DFT results

SevenNet-0 (machine-learned potential) run on CaF2-type NiSi2 finished: longitudinal wave velocity of the polycrystalline aggregate = 6.138 km s⁻¹, S-wave velocity of the polycrystalline material = 2.177 km s⁻¹, Θ_D (elastic) = 310.1 K
MACE-MPA-0 (machine-learned potential) run on MgNbCo2 (space group Fm-3m) finished: longitudinal wave velocity of the polycrystalline aggregate = 6.039 km s⁻¹, S-wave velocity of the polycrystalline material = 3.212 km s⁻¹, Θ_D (elastic) = 444.4 K
MACE-MPA-0 (machine-learned potential) run on V6MoFe (space group Pm-3) finished: longitudinal wave velocity of the polycrystalline aggregate = 5.534 km s⁻¹, S-wave velocity of the polycrystalline material = 2.651 km s⁻¹, Θ_D (elastic) = 376.3 K
GGA-PBEsol run on CoNiPt2 (space group Pmmm), 1/1 superlattice finished: longitudinal wave velocity of the polycrystalline aggregate = 5.017 km s⁻¹, S-wave velocity of the polycrystalline material = 2.697 km s⁻¹, Θ_D (elastic) = 382.5 K
SevenNet-0 (machine-learned potential) run on rock-salt PbSe (space group Fm-3m) finished: longitudinal wave velocity of the polycrystalline aggregate = 2.896 km s⁻¹, S-wave velocity of the polycrystalline material = 1.537 km s⁻¹, Θ_D (elastic) = 164.3 K; vs observed: longitudinal speed of sound = 3200 m/s (300 K, ultrasonic pulse-echo), transverse speed of sound = 1750 m/s, or 1.75 km/s (300 K, ultrasonic pulse-echo), Debye temperature = 156 K (0 K)
GGA-PBEsol run on MoWFe2Pt4 (space group P4/mmm), 1/1 superlattice finished: longitudinal wave velocity of the polycrystalline aggregate = 5.144 km s⁻¹, S-wave velocity of the polycrystalline material = 2.877 km s⁻¹, Θ_D (elastic) = 393.7 K
GGA-PBEsol run on CuBSeS (space group I212121), 1/1 superlattice finished: longitudinal wave velocity of the polycrystalline aggregate = 6.094 km s⁻¹, S-wave velocity of the polycrystalline material = 3.350 km s⁻¹, Θ_D (elastic) = 449.7 K
DFT-LDA run on zinc-blende HgSe finished: longitudinal wave velocity of the polycrystalline aggregate = 3.056 km s⁻¹, S-wave velocity of the polycrystalline material = 1.339 km s⁻¹, Θ_D (elastic) = 148.2 K; vs observed: Debye temperature = 151 K (zincblende, from elastic constants, low-temperature limit)
r2SCAN meta-GGA run on Mg2C (space group Fm-3m) finished: longitudinal wave velocity of the polycrystalline aggregate = 9.263 km s⁻¹, S-wave velocity of the polycrystalline material = 5.922 km s⁻¹, Θ_D (elastic) = 817.4 K
PET-OMAD-S (machine-learned potential) run on B1 ZrC finished: longitudinal wave velocity of the polycrystalline aggregate = 7.873 km s⁻¹, S-wave velocity of the polycrystalline material = 4.576 km s⁻¹, Θ_D (elastic) = 647.5 K; vs observed: longitudinal speed of sound = 8.24 km/s (298 K), Debye temperature = 690 K (NaCl type, from elastic constants)
GGA-PBEsol run on KRbGd2Se2S2 (space group P2/m), 1/1 superlattice finished: longitudinal wave velocity of the polycrystalline aggregate = 3.888 km s⁻¹, S-wave velocity of the polycrystalline material = 2.261 km s⁻¹, Θ_D (elastic) = 245.8 K